Q: What does HSE06 hybrid DFT give for a Zr atom occupying an Al lattice site paired with a N atom occupying an O lattice site in alpha-alumina in R-3c (charge -1, spin 1/2, about C1 symmetry, nucleus: O with 3 Al at 1.80 to 1.95 Å and 1 Zr at 2.09 Å, 2.09 Å from the atom with the most spin)?
A: The ¹⁷O principal hyperfine coupling constant (smallest in magnitude) is 5.51 MHz, the ¹⁷O principal hyperfine coupling constant (middle by magnitude) is 6.00 MHz, the oxygen-17 hyperfine interaction tensor eigenvalue farthest from zero is -13.7 MHz and the core spin-polarisation contribution to A_iso(¹⁷O) is 3.55 MHz.

Task: estimate the HSE06 hybrid DFT result for a H interstitial defect paired with a Ta atom occupying a Hf lattice site in monoclinic hafnium oxide in P2_1/c (charge -1, spin 1/2, about C1 symmetry, nucleus: O with 3 Hf at 2.08 to 2.24 Å, 1 H at 2.16 Å and 1 Ta at 2.17 Å, 2.17 Å from the atom with the most spin).
Answer: ¹⁷O principal hyperfine coupling constant (smallest in magnitude) -3.26 MHz, ¹⁷O principal hyperfine coupling constant (middle by magnitude) 5.60 MHz, oxygen-17 hyperfine interaction tensor eigenvalue farthest from zero 7.37 MHz and core spin-polarisation contribution to A_iso(¹⁷O) 1.12 MHz

Q: What does HSE06 hybrid DFT give for a Ru atom occupying a Ti lattice site in rutile titanium dioxide in P4_2/mnm (charge +1, spin 3/2, about D2h symmetry, nucleus: O with 1 Ru at 1.96 Å and 2 Ti at 1.99 Å, 1.96 Å from the atom with the most spin, mean of 2 alike)?
A: The ¹⁷O principal hyperfine coupling constant (smallest in magnitude) is -0.48 MHz, the ¹⁷O principal hyperfine coupling constant (middle by magnitude) is 5.05 MHz, the oxygen-17 hyperfine interaction tensor eigenvalue farthest from zero is -5.96 MHz and the core spin-polarisation contribution to A_iso(¹⁷O) is 3.28 MHz.

Task: estimate the HSE06 hybrid DFT result for a S atom occupying an O lattice site paired with a C atom occupying an O lattice site in alpha-quartz silica in P3_221 (charge +1, spin 1/2, about C1 symmetry, nucleus: O with 2 Si at 1.61 to 1.62 Å, 2.69 Å from the atom with the most spin).
Answer: ¹⁷O principal hyperfine coupling constant (smallest in magnitude) -0.98 MHz, ¹⁷O principal hyperfine coupling constant (middle by magnitude) -1.13 MHz, oxygen-17 hyperfine interaction tensor eigenvalue farthest from zero -14.9 MHz and core spin-polarisation contribution to A_iso(¹⁷O) 3.56 MHz